Relaxed structures from a DFT study of the reaction O-H* + O-Ti(OEt)3* → (O)2Ti(OEt)2* + EtOH (later ligand exchange; following O-H* + Ti(OEt)4 → O-Ti(OEt)3* + EtOH; the grafted Ti is bonded to one O of the surface) on amorphous SiO2 with 4.1 OH per nm²

They can include metastable forms, forms that only their symmetry keeps from distorting, and reference structures, such as a clean host or a free molecule. Many lattices were held, and may come from another functional. Learned potentials proposed many of the starting structures, and made any amorphous part.

A slab (4 C, 20 H, 62 O, 29 Si and 1 Ti atoms), relaxed in r2SCAN+rVV10 with the first 34 atoms held:
116
Lattice="12.0481 0 0 -0.1842 12.0409 0 0 0 27.5" pbc="T T F"
H 6.495 8.504 6
H 1.397 2.37 6.221
H 5.891 4.253 6.189
H 11.44 11.547 6.236
O 0.269 11.59 6.618
O 0.771 2.226 6.933
O 8.161 3.645 7.092
H 10.634 4.226 7.212
Si 6.606 3.958 7.436
Si 6.571 8.685 7.449
Si 0.771 0.764 7.654
O 7.192 10.182 7.744
H 2.94 4.14 7.884
Si 9.444 3.98 8.027
O 5.941 2.668 8.148
O 7.549 7.546 8.092
O 5.076 8.57 8.086
O 2.237 0.405 8.21
O 6.488 5.182 8.481
O 9.145 0.083 8.704
O 11.695 0.874 8.784
O 9.067 5.368 8.81
O 3.884 10.753 8.875
O 9.703 2.679 8.951
Si 7.654 6.183 8.968
Si 7.948 10.878 9
Si 3.326 0.06 9.346
Si 10.2 1.178 9.301
Si 4.285 9.267 9.312
O 8.806 9.659 9.647
O 2.968 8.441 9.835
O 6.863 11.426 10.101
O 5.329 9.28 10.562
O 2.308 11.819 10.685
Si 3.022 4.288 9.315
O 3.038 5.886 9.419
O 4.468 1.163 9.656
Si 5.357 2.514 9.662
O 4.384 3.749 9.993
O 1.811 3.554 10.103
O 7.324 6.413 10.538
Si 2.851 7.006 10.534
O 6.512 2.613 10.8
O 10.339 1.11 10.902
O 1.379 6.756 11.172
Si 9.162 9.497 11.246
O 11.722 3.309 11.477
Si 1.293 3.296 11.617
O 4.121 7.011 11.559
O 9 3.218 11.701
O 8.988 7.971 11.719
O 10.598 10.069 11.671
Si 7.069 11.505 11.709
Si 10.422 2.428 11.849
Si 4.95 8.383 11.902
Si 7.591 2.448 11.994
Si 7.654 7.077 11.969
Si 1.99 0.256 12.144
O 7.941 0.872 12.056
O 8.105 10.351 12.118
O 1.915 1.895 12.195
O 0.325 11.752 12.41
O 6.388 7.968 12.495
O 1.737 4.567 12.557
Si 1.163 6.1 12.642
O 5.805 11.346 12.709
O 3.957 9.233 12.844
Si 11.364 10.642 12.981
O 7.957 6.045 13.172
O 11.705 6.055 13.236
O 2.736 11.587 13.276
O 10.658 1.971 13.361
O 7.101 2.813 13.495
O 1.92 7.201 13.579
O 0.053 9.333 13.598
Si 3.332 10.227 13.959
O 10.442 11.441 14.092
H 3.228 2.773 14.207
Si 1.106 8.374 14.394
Si 5.894 11.307 14.362
Si 10.29 0.953 14.561
Si 8.283 6.429 14.731
H 8.004 10.636 14.7
O 8.699 1.061 14.849
Si 11.259 6.317 14.8
O 9.801 7.004 14.794
O 6.155 0.773 14.901
Si 7.298 1.914 14.862
O 2.254 9.415 14.874
O 7.102 10.339 14.872
O 4.535 10.664 14.932
H 3.298 5.155 14.979
H 7.122 8.363 15.092
C 2.927 3.041 15.224
O 1.507 3.137 15.225
O 7.218 7.439 15.37
O 0.227 7.461 15.43
H 4.657 4.226 15.641
O 11.216 4.889 15.572
O 8.297 5.075 15.648
C 3.57 4.34 15.654
O 11.119 1.564 15.802
H 3.212 2.216 15.888
H 9.207 4.828 15.881
Ti -0.049 3.208 16.031
H 7.408 3.745 16.079
O 7.095 2.82 16.162
H 3.27 4.609 16.67
H 1.32 5.844 17.655
O 0.294 3.339 17.751
C 0.919 5.512 18.616
H 2.07 3.679 18.702
H 11.925 5.835 18.68
C 1.027 4.011 18.762
H 1.483 6.005 19.412
H 0.625 3.677 19.725

A slab (4 C, 20 H, 62 O, 29 Si and 1 Ti atoms), relaxed in r2SCAN+rVV10 with the first 34 atoms held:
116
Lattice="12.0481 0 0 -0.1842 12.0409 0 0 0 27.5" pbc="T T F"
H 6.495 8.504 6
H 1.397 2.37 6.221
H 5.891 4.253 6.189
H 11.44 11.547 6.236
O 0.269 11.59 6.618
O 0.771 2.226 6.933
O 8.161 3.645 7.092
H 10.634 4.226 7.212
Si 6.606 3.958 7.436
Si 6.571 8.685 7.449
Si 0.771 0.764 7.654
O 7.192 10.182 7.744
H 2.94 4.14 7.884
Si 9.444 3.98 8.027
O 5.941 2.668 8.148
O 7.549 7.546 8.092
O 5.076 8.57 8.086
O 2.237 0.405 8.21
O 6.488 5.182 8.481
O 9.145 0.083 8.704
O 11.695 0.874 8.784
O 9.067 5.368 8.81
O 3.884 10.753 8.875
O 9.703 2.679 8.951
Si 7.654 6.183 8.968
Si 7.948 10.878 9
Si 3.326 0.06 9.346
Si 10.2 1.178 9.301
Si 4.285 9.267 9.312
O 8.806 9.659 9.647
O 2.968 8.441 9.835
O 6.863 11.426 10.101
O 5.329 9.28 10.562
O 2.308 11.819 10.685
Si 3.026 4.289 9.314
O 3.046 5.887 9.416
O 4.468 1.163 9.656
Si 5.358 2.514 9.663
O 4.386 3.749 9.993
O 1.814 3.559 10.105
O 7.324 6.414 10.538
Si 2.854 7.004 10.533
O 6.511 2.61 10.802
O 10.335 1.109 10.901
O 1.381 6.748 11.166
Si 9.161 9.497 11.247
O 11.721 3.309 11.467
Si 1.291 3.296 11.618
O 4.122 7.011 11.559
O 8.997 3.218 11.699
O 8.987 7.972 11.721
O 10.596 10.071 11.673
Si 7.067 11.505 11.709
Si 10.421 2.43 11.842
Si 4.95 8.384 11.903
Si 7.589 2.448 11.998
Si 7.653 7.076 11.969
Si 1.989 0.257 12.143
O 7.939 0.871 12.061
O 8.103 10.351 12.119
O 1.913 1.896 12.197
O 0.324 11.753 12.405
O 6.388 7.967 12.497
O 1.728 4.565 12.564
Si 1.16 6.1 12.639
O 5.804 11.346 12.709
O 3.958 9.235 12.845
Si 11.365 10.644 12.981
O 7.957 6.04 13.168
O 11.699 6.063 13.225
O 2.733 11.585 13.276
O 10.66 1.972 13.352
O 7.104 2.813 13.5
O 1.917 7.204 13.573
O 0.054 9.336 13.599
Si 3.33 10.226 13.96
O 10.449 11.446 14.095
H 3.268 2.682 14.283
Si 1.104 8.373 14.394
Si 5.894 11.303 14.362
Si 10.297 0.96 14.555
Si 8.284 6.411 14.73
H 8 10.601 14.664
Si 11.259 6.314 14.793
O 9.798 6.996 14.795
O 6.164 0.768 14.903
O 8.71 1.068 14.856
Si 7.304 1.911 14.865
H 3.34 5.12 14.881
O 2.252 9.414 14.874
O 7.097 10.327 14.868
O 4.532 10.667 14.934
H 7.103 8.327 15.104
C 2.992 3.029 15.284
O 1.571 3.134 15.306
O 7.21 7.405 15.383
O 0.222 7.458 15.424
H 4.728 4.245 15.553
C 3.641 4.356 15.601
O 11.221 4.876 15.55
O 8.312 5.05 15.636
O 11.133 1.589 15.786
H 9.227 4.797 15.849
H 3.287 2.259 16.007
Ti -0.018 3.216 16.042
H 7.416 3.736 16.088
O 7.105 2.81 16.173
H 3.377 4.691 16.606
H 9.52 2.924 17.803
O 0.171 3.304 17.8
H 9.896 4.59 18.324
C 9.94 3.535 18.609
C 11.364 3.121 18.922
H 11.411 2.065 19.211
H 9.301 3.396 19.485
H 11.776 3.717 19.743

A slab (4 C, 20 H, 62 O, 29 Si and 1 Ti atoms), relaxed in r2SCAN+rVV10 with the first 34 atoms held:
116
Lattice="12.0481 0 0 -0.1842 12.0409 0 0 0 27.5" pbc="T T F"
H 6.495 8.504 6
H 1.397 2.37 6.221
H 5.891 4.253 6.189
H 11.44 11.547 6.236
O 0.269 11.59 6.618
O 0.771 2.226 6.933
O 8.161 3.645 7.092
H 10.634 4.226 7.212
Si 6.606 3.958 7.436
Si 6.571 8.685 7.449
Si 0.771 0.764 7.654
O 7.192 10.182 7.744
H 2.94 4.14 7.884
Si 9.444 3.98 8.027
O 5.941 2.668 8.148
O 7.549 7.546 8.092
O 5.076 8.57 8.086
O 2.237 0.405 8.21
O 6.488 5.182 8.481
O 9.145 0.083 8.704
O 11.695 0.874 8.784
O 9.067 5.368 8.81
O 3.884 10.753 8.875
O 9.703 2.679 8.951
Si 7.654 6.183 8.968
Si 7.948 10.878 9
Si 3.326 0.06 9.346
Si 10.2 1.178 9.301
Si 4.285 9.267 9.312
O 8.806 9.659 9.647
O 2.968 8.441 9.835
O 6.863 11.426 10.101
O 5.329 9.28 10.562
O 2.308 11.819 10.685
Si 3.019 4.287 9.316
O 3.027 5.885 9.422
O 4.467 1.164 9.657
Si 5.356 2.516 9.662
O 4.384 3.751 9.992
O 1.812 3.548 10.107
O 7.324 6.415 10.537
Si 2.85 7.006 10.537
O 6.513 2.616 10.798
O 10.339 1.109 10.903
O 1.381 6.76 11.185
Si 9.164 9.497 11.245
O 11.726 3.305 11.484
Si 1.297 3.294 11.624
O 4.125 7.009 11.555
O 9.002 3.217 11.705
O 8.989 7.972 11.719
O 10.601 10.069 11.669
Si 7.07 11.504 11.708
Si 10.424 2.425 11.853
Si 4.95 8.381 11.9
Si 7.591 2.449 11.993
Si 7.654 7.078 11.968
Si 1.992 0.254 12.144
O 7.939 0.872 12.054
O 8.109 10.353 12.118
O 1.92 1.894 12.203
O 0.327 11.752 12.415
O 6.39 7.971 12.494
O 1.74 4.566 12.56
Si 1.168 6.097 12.653
O 5.806 11.34 12.707
O 3.955 9.227 12.844
Si 11.366 10.64 12.981
O 7.953 6.044 13.168
O 11.707 6.051 13.244
O 2.739 11.582 13.275
O 10.658 1.966 13.365
O 7.099 2.81 13.493
O 1.921 7.197 13.595
O 0.056 9.331 13.597
Si 3.332 10.221 13.959
O 10.444 11.437 14.094
H 3.221 2.622 14.347
Si 1.104 8.372 14.4
Si 5.896 11.299 14.359
Si 10.283 0.946 14.561
Si 8.274 6.428 14.729
H 8.006 10.626 14.69
O 8.691 1.048 14.839
Si 11.248 6.323 14.802
O 9.79 7.009 14.79
O 6.152 0.766 14.897
Si 7.296 1.909 14.858
O 2.251 9.417 14.877
O 7.104 10.333 14.871
O 4.537 10.657 14.931
H 7.114 8.36 15.09
O 1.47 3.144 15.246
C 2.843 2.78 15.363
O 7.206 7.435 15.367
O 0.214 7.467 15.434
O 11.192 4.898 15.581
O 8.288 5.073 15.642
H 2.45 0.703 15.768
O 11.096 1.56 15.812
H 3.384 3.631 15.794
H 9.198 4.83 15.88
Ti 11.956 3.212 16.046
H 7.393 3.739 16.078
C 3.001 1.538 16.209
O 7.1 2.808 16.164
H 4.056 1.262 16.27
H 2.621 1.705 17.221
H 1.97 5.389 17.339
O 0.264 3.325 17.768
H 0.519 5.99 18.16
C 1.425 5.392 18.288
C 1.085 3.982 18.721
H 1.992 3.381 18.857
H 2.054 5.873 19.04
H 0.538 3.981 19.67

A slab (4 C, 20 H, 62 O, 29 Si and 1 Ti atoms), relaxed in r2SCAN+rVV10 with the first 34 atoms held:
116
Lattice="12.0481 0 0 -0.1842 12.0409 0 0 0 27.5" pbc="T T F"
H 6.495 8.504 6
H 1.397 2.37 6.221
H 5.891 4.253 6.189
H 11.44 11.547 6.236
O 0.269 11.59 6.618
O 0.771 2.226 6.933
O 8.161 3.645 7.092
H 10.634 4.226 7.212
Si 6.606 3.958 7.436
Si 6.571 8.685 7.449
Si 0.771 0.764 7.654
O 7.192 10.182 7.744
H 2.94 4.14 7.884
Si 9.444 3.98 8.027
O 5.941 2.668 8.148
O 7.549 7.546 8.092
O 5.076 8.57 8.086
O 2.237 0.405 8.21
O 6.488 5.182 8.481
O 9.145 0.083 8.704
O 11.695 0.874 8.784
O 9.067 5.368 8.81
O 3.884 10.753 8.875
O 9.703 2.679 8.951
Si 7.654 6.183 8.968
Si 7.948 10.878 9
Si 3.326 0.06 9.346
Si 10.2 1.178 9.301
Si 4.285 9.267 9.312
O 8.806 9.659 9.647
O 2.968 8.441 9.835
O 6.863 11.426 10.101
O 5.329 9.28 10.562
O 2.308 11.819 10.685
Si 3.011 4.297 9.329
O 3.01 5.893 9.457
O 4.472 1.163 9.66
Si 5.361 2.517 9.666
O 4.381 3.748 9.99
O 1.802 3.597 10.154
O 7.322 6.422 10.537
Si 2.852 7.02 10.572
O 6.531 2.622 10.796
O 10.346 1.095 10.903
Si 9.199 9.478 11.217
O 1.41 6.791 11.282
O 10.678 10.018 11.507
O 11.731 3.276 11.555
O 4.138 7.025 11.576
Si 1.301 3.317 11.673
O 9.003 7.964 11.718
Si 7.106 11.49 11.703
O 9.039 3.186 11.76
Si 10.449 2.367 11.913
Si 4.961 8.399 11.911
Si 7.609 2.439 11.994
Si 7.659 7.084 11.965
Si 2.015 0.291 12.142
O 7.955 0.863 12.05
O 8.177 10.361 12.108
O 1.964 1.925 12.216
O 0.332 11.811 12.379
O 6.408 7.993 12.499
O 1.7 4.579 12.646
O 5.86 11.305 12.717
Si 1.184 6.128 12.752
O 3.964 9.255 12.846
Si 11.424 10.601 12.818
O 7.944 6.037 13.162
O 11.719 6.152 13.349
O 2.775 11.63 13.264
O 10.695 1.842 13.409
O 0.24 9.342 13.35
O 7.113 2.781 13.498
O 1.965 7.19 13.719
O 10.363 11.245 13.892
Si 3.373 10.281 13.953
Si 1.173 8.478 14.362
Si 5.957 11.263 14.367
Si 10.295 0.714 14.497
H 8.019 10.388 14.455
Si 8.273 6.42 14.717
O 9.717 7.192 14.728
O 8.738 1.008 14.847
Si 7.347 1.868 14.845
Si 11.224 6.617 14.845
O 6.218 0.722 14.923
O 2.287 9.514 14.886
O 7.149 10.263 14.857
O 4.583 10.662 14.937
H 7.044 8.272 15.16
O 7.155 7.342 15.418
O 0.144 7.805 15.42
O 8.449 5.066 15.603
O 11.216 0.835 15.813
O 11.256 5.356 15.86
H 7.381 3.743 15.954
O 7.171 2.808 16.135
H 11.067 1.648 16.324
Ti 9.829 4.738 16.812
H 9.712 8.318 17.174
O 10.049 3.003 17.268
H 8.909 1.356 17.649
C 9.495 2.086 18.217
O 9.468 5.792 18.174
H 7.888 7.077 18.323
C 9.734 8.199 18.259
H 10.773 8.1 18.579
H 10.334 1.561 18.687
C 8.919 6.999 18.688
H 9.316 9.105 18.707
H 7.782 3.266 18.778
C 8.634 2.772 19.252
H 9.207 3.511 19.817
H 8.894 6.902 19.779
H 8.245 2.027 19.951

A slab (4 C, 20 H, 62 O, 29 Si and 1 Ti atoms), relaxed in r2SCAN+rVV10 with the first 34 atoms held:
116
Lattice="12.0481 0 0 -0.1842 12.0409 0 0 0 27.5" pbc="T T F"
H 6.495 8.504 6
H 1.397 2.37 6.221
H 5.891 4.253 6.189
H 11.44 11.547 6.236
O 0.269 11.59 6.618
O 0.771 2.226 6.933
O 8.161 3.645 7.092
H 10.634 4.226 7.212
Si 6.606 3.958 7.436
Si 6.571 8.685 7.449
Si 0.771 0.764 7.654
O 7.192 10.182 7.744
H 2.94 4.14 7.884
Si 9.444 3.98 8.027
O 5.941 2.668 8.148
O 7.549 7.546 8.092
O 5.076 8.57 8.086
O 2.237 0.405 8.21
O 6.488 5.182 8.481
O 9.145 0.083 8.704
O 11.695 0.874 8.784
O 9.067 5.368 8.81
O 3.884 10.753 8.875
O 9.703 2.679 8.951
Si 7.654 6.183 8.968
Si 7.948 10.878 9
Si 3.326 0.06 9.346
Si 10.2 1.178 9.301
Si 4.285 9.267 9.312
O 8.806 9.659 9.647
O 2.968 8.441 9.835
O 6.863 11.426 10.101
O 5.329 9.28 10.562
O 2.308 11.819 10.685
Si 3.03 4.297 9.314
O 3.079 5.896 9.393
O 4.468 1.161 9.654
Si 5.356 2.512 9.661
O 4.385 3.746 9.993
O 1.815 3.598 10.127
O 7.341 6.413 10.544
Si 2.868 6.999 10.521
O 6.507 2.605 10.799
O 10.327 1.105 10.901
O 1.394 6.717 11.139
Si 9.166 9.501 11.246
O 11.716 3.299 11.462
Si 1.284 3.306 11.631
O 4.13 7.006 11.554
O 8.987 3.221 11.682
O 8.997 7.978 11.731
O 10.597 10.089 11.667
Si 7.067 11.503 11.707
Si 10.409 2.431 11.836
Si 4.954 8.38 11.9
Si 7.585 2.449 11.994
Si 7.665 7.077 11.98
Si 1.993 0.266 12.143
O 7.929 0.871 12.073
O 8.107 10.354 12.118
O 1.917 1.907 12.201
O 0.322 11.778 12.416
O 6.392 7.967 12.494
O 1.685 4.566 12.607
Si 1.145 6.115 12.624
O 5.798 11.327 12.696
O 3.954 9.229 12.836
Si 11.358 10.667 12.98
O 7.97 6.055 13.193
O 11.672 6.134 13.183
O 10.62 1.977 13.348
O 2.738 11.588 13.272
O 7.103 2.823 13.494
O 1.905 7.227 13.545
O 0.046 9.363 13.601
Si 3.333 10.225 13.95
O 10.428 11.461 14.092
Si 5.894 11.293 14.346
Si 1.1 8.391 14.379
Si 10.272 0.973 14.553
H 8.016 10.658 14.668
Si 11.298 6.307 14.779
Si 8.267 6.419 14.764
O 6.144 0.761 14.872
O 8.689 1.088 14.886
Si 7.271 1.915 14.856
O 9.81 6.897 14.897
O 2.251 9.424 14.866
O 7.121 10.351 14.86
O 4.541 10.646 14.925
H 7.192 8.431 15.062
O 0.225 7.481 15.412
O 7.258 7.511 15.364
O 11.465 4.851 15.463
H 2.151 1.934 15.596
H 2.53 3.673 15.561
O 8.12 5.069 15.663
O 11.127 1.591 15.78
H 7.229 3.75 16.03
C 2.659 2.746 16.127
H 3.728 2.513 16.158
O 7.004 2.804 16.159
H 8.829 4.849 16.293
Ti 11.351 3.308 16.483
O 9.87 3.663 17.436
C 2.113 2.889 17.532
O 0.72 3.181 17.522
H 2.25 1.965 18.105
H 2.615 3.701 18.069
H 8.589 2.314 18.289
H 7.566 4.584 18.447
C 9.192 3.175 18.596
C 8.318 4.266 19.172
H 9.941 2.845 19.325
H 8.917 5.132 19.462
H 7.797 3.893 20.058
